Simulation summary

Task: estimate the r2SCAN+rVV10 result for the etch step (*O)3SiF + HCl(g) → (*O)2SiClF + *OH (HCl breaking the Si-O back bond) on amorphous SiO2 with a free OH density of 1.4 nm⁻² (cleavage of the 1.65 Å bond of the Si initially coordinated by F at 1.58 Å and O at 1.63, 1.63 and 1.65 Å, cell area 1.45 nm²) (remark: one patch of a glass that a learned potential made; one site of one small amorphous model; other bonds change too; the surface is metastable, as it has a lower form).
Answer: zero-point energy term ΔZPE in the reaction barrier from the adsorbed state 0.02 eV, ZPE correction to E_TS (referenced to the separated reactants) 0.08 eV and vibrational zero-point correction to the product energy with respect to the infinitely separated reactants 0.13 eV

Q: What does r2SCAN+rVV10 give for the reaction AsH3(g) + CH3* → AsH2* + CH4(g) (exchange with a surface group; the molecule's H atom bonds to the surface group's C atom, and the rest of the molecule stays on the surface) at a surface Ga atom on otherwise clean GaAs(001)-c(4×4)α (a neighbouring As bears H, the dimer is the middle one of its block, 1.28 nm² cell)?
A: The ZPE shift of the forward reaction barrier, from the adsorbed state is -0.07 eV, the zero-point correction to E_TS, with the separated reactants as the zero of energy is -0.02 eV, the ΔZPE_ads before reaction is 0.05 eV and the change in zero-point energy from the separated reactants to the separated products is 0.06 eV.

Q: What does r2SCAN+rVV10 give for the reaction H* + H* → H2(g) (recombinative desorption) at the two atoms of one dimer (Si-H and Ge-H) on H-covered pseudomorphic Si0.5Ge0.5(001)-2×1 with the in-plane lattice of Si, film strain −2.0% (2.36 nm² supercell) (remark: one random arrangement of the alloy; other bonds change too; the surface rearranged as it relaxed)?
A: The ΔE_ZPE of activation is -0.09 eV and the change in zero-point energy on reaction to the separated products is -0.15 eV.

Q: What does r2SCAN+rVV10 give for the reaction SiH3* + H* → SiH2* + H2(g) (elimination from an adsorbed fragment; the group's H leaves with the other site's H) at two bonded surface atoms (Si-SiH3 and Si-H) on otherwise H-terminated Si(110) (1.25 nm² supercell)?
A: The ΔE_ZPE of activation is -0.09 eV.

Q: What does r2SCAN+rVV10 give for the etch step (*Ge)3GeH + HF(g) + H2O(g) → (*Ge)3GeF + H2(g) + H2O(g) (HF replacing H, with H2O as the proton's relay) on H/Ge(111) at a coverage of one H on every top-layer Ge atom (cell area 1.25 nm²)?
A: The zero-point energy term ΔZPE in the reaction barrier from the adsorbed state is -0.08 eV, the ZPE correction to E_TS (referenced to the separated reactants) is 0.06 eV, the vibrational zero-point term in the energy of co-adsorption of both unreacted molecules is 0.14 eV and the ZPE(separated products) − ZPE(separated reactants) is -0.12 eV.

Q: What does r2SCAN+rVV10 give for the etch step (*N)SnF3 + HCl(g) → *NH + SnClF3(g) (HCl breaking the last Sn-N back bond; once the site has reacted with 2 HF; Sn in place of the reacting Si atom; the site also has a dative bond to *NH; the site also has a dative bond to *NH2) on (0001)-oriented β-Si3N4 covered by NH2 and NH species at respective areal densities of 6.0 and 6.0 per nm² (cell area 1.50 nm²) (remark: the saddle covers only a later part of the step)?
A: The zero-point energy term ΔZPE in the reaction barrier from the adsorbed state is 0.09 eV and the ZPE correction to E_TS (referenced to the separated reactants) is 0.13 eV.